Simulation summary

| Compound | Space group | System | Theory | Remark | Surface energy σ [J/m^2] |
|---|---|---|---|---|---|
| LaAuS2 | C2/m | (010) surface, 6.9 Å film | GGA-PBEsol | - | 0.54 |
| ZrTaSi | I4/mmm | (001) facet, 7.3 Å thin film | HSE06 | doubtful: it includes the strain energy of another functional's geometry | 1.87 |
| SrAuIn | Pnma | (100) facet, 7.7 Å thin film | HSE12s | doubtful: it includes the strain energy of another functional's geometry | 0.78 |
| Zr3SnN | Cmcm | (100) surface, 5.1 Å film | PET-OMAD-S (machine-learned potential) | - | 1.95 |
| SrCuInSe3 | P21/m | (010) facet, 8.1 Å thin film | HSE06 | - | 0.34 |
| VW | Fd-3m | (111) surface, 14.1 Å film | r²SCAN | - | 3.31 |
| Sc2HfRu3 | P4/mmm | (101) facet, 9.1 Å thin film | rev-vdW-DF2 | doubtful: it includes the strain energy of another functional's geometry | 2.59 |
| RhInBi | F-43m | (110) facet, 6.8 Å thin film | r2SCAN+SOC | - | 0.74 |
| Y5ScCu4 | P4/mmm | (110) facet, 4.8 Å thin film | r²SCAN | - | 1.06 |
| Co3Ag2Cu2 | I4mm | (100) facet, 4.0 Å thin film | BLYP | doubtful: it includes the strain energy of another functional's geometry | 1.20 |
| CdHg2Zn2Se5 | Imm2 | (100) facet, 8.3 Å thin film | HSE06 | - | 0.24 |
| TiRu5Al4 | P4/mmm | (110) surface, 8.5 Å film | HISS | doubtful: it includes the strain energy of another functional's geometry | 2.72 |
| K2PbSSe | P21/m | (010) facet, 8.6 Å thin film | r²SCAN | - | 0.18 |
| In5Sn2 | C2/m | (001) facet, 7.4 Å thin film | HSE06 | doubtful: it includes the strain energy of another functional's geometry | 0.37 |
| BaSrIrGa | R3m | (11-20) surface, 6.5 Å film | HSE06 | doubtful: it includes the strain energy of another functional's geometry | 0.61 |
| RbK2I3 | Immm | (010) surface, 10.7 Å film | PET-OMat-S (machine-learned potential) | - | 0.07 |
| YGaN2 | P3m1 | (11-20) facet, 5.3 Å thin film | r²SCAN | - | 1.07 |
| Mg4ZrZn5 | P4/mmm | (110) facet, 9.1 Å thin film | r²SCAN | - | 0.99 |
| Ba4PdCuZn2 | P-6m2 | (11-20) facet, 4.5 Å thin film | r²SCAN | - | 0.47 |
| Cs2RbAsF6 | Fm-3m | (110) surface, 13.3 Å film | r2SCAN-L | doubtful: it includes the strain energy of another functional's geometry | 0.23 |
| Pd3Au | I4/mmm | (100) facet, 3.9 Å thin film | EAM (force field) | - | 1.50 |
| Mg2NiAg | P4/mmm | (110) surface, 19.5 Å film | mBEEF | doubtful: it includes the strain energy of another functional's geometry | 1.10 |
| La8Ag2Al | C2/m | (110) facet, 14.8 Å thin film | PET-OMAD-S (machine-learned potential) | - | 0.76 |
| GaAlN2 | Pna21 | (010) surface, 9.4 Å film | r²SCAN | - | 2.25 |
| SrNi2Ge2 | I4/mmm | (101) facet, 3.8 Å thin film | GGA-PBEsol | - | 1.15 |
| HfZr2Ag | P4/mmm | (110) facet, 8.9 Å thin film | HSE06 | doubtful: it includes the strain energy of another functional's geometry | 1.73 |
| TiBiSe2 | P-6m2 | (11-20) facet, 5.2 Å thin film | r²SCAN | - | 0.53 |
| OsAl2 | I4/mmm | (001) facet, 12.4 Å thin film | PET-MAD-S 1.6+D3(BJ) (machine-learned potential) | - | 2.30 |
| Hf2Nb2CN2 | Imm2 | (010) facet, 11.2 Å thin film | PET-OMat-S (machine-learned potential) | - | 1.47 |
| TiPdCuIn | F-43m | (110) facet, 4.4 Å thin film | HSE06 | doubtful: it includes the strain energy of another functional's geometry | 1.45 |
| Pd2NiGe4 | R-3m | (11-20) facet, 5.8 Å thin film | HSE12s | doubtful: it includes the strain energy of another functional's geometry | 0.93 |
| InSnBi | P3m1 | (11-20) facet, 8.5 Å thin film | GGA-PBEsol | - | 0.40 |